Computed values

crystal; case; method; remark; log10(equilibrium coverage) of the molecularly adsorbed species at 400 °C, as a fraction of sites and with reactions neglected
amorphous SiO2 with 4.1 OH per nm²; "MoCl5 adsorbed on a full inhibitor layer of 1,2,4-triazole (bound by triazole + OH* → C2H2N3* + H2O; 3.4 per nm²), 1.45 nm² cell, gas at 10 Pa"; transition-state theory on rev-vdW-DF2//r²SCAN+rVV10; "not checked against measurements; one patch of a glass that a learned potential made; the slab has a lower form; with estimated vibrations"; -5.0